First-principles data

crystal; symmetry; method; volume [Å³/atom]
intermetallic HgSnBi2; Pmmn; MACE-MPA-0 (machine-learned potential); 30.2